First-principles data

* Hf3Zr3ZnBi2 (P31m): HISS density of states within about 0.4 eV of the Fermi level 0.423 states/eV per atom
* Rb3LaCl6 (R-3), point defect Se_Cl, site fraction 1/18: AM05 net spin moment of the cell 1 μB, largest spin moment on one atom 0.497 μB
* KLi2As (Pmmn): PBEsol volume 23.0 Å³/atom
* Si2GeSn (P3m1), neutral Sn-on-Ge antisite (next to 1 Si and 3 Sn), 36-atom cell, from the pure elements: LDA (remark: doubtful: it includes the strain energy of another functional's geometry) formation energy 0.42 eV
* Ca4Pd2N (I4/mmm), (100) surface, 11.7 Å film: HSE03 calculated band gap 0.00 eV
* Sc6AsSe5 (C2/m): r2SCAN volume 20.6 Å³/atom
* Fr2Ni3S4 (1 1 0) (Fmmm), film thickness 5.1 Å: HISS calculated band gap 0.86 eV
* Ca2Ru2O7 (I41/amd), Cl substituting for O (next to 4 Ca), 1 in 28: PBEsol+DMFT largest lasting moment of a d shell in the paramagnet 1.235 μB, largest instantaneous moment of a d shell 2.040 μB
* CuInTe2 (Pmn21), neutral Cu interstitial, 32-atom cell: optPBE-vdW calculated gap between filled and empty levels 0.000 eV
* V4Cr5 (1 0 0) (I4/mmm), film thickness 8.6 Å: HSE06 (remark: doubtful: it includes the strain energy of another functional's geometry) surface energy 3.72 J/m2
* InSiTe3, free-standing 2D crystal: sX-LDA ionization energy 5.74 eV
* Mn6Ga5Al (0 1 0) (Cmmm), film thickness 17.1 Å: HSE06 density of states within about 0.2 eV of the Fermi level 0.324 states/eV per atom, largest spin moment on one atom 4.217 μB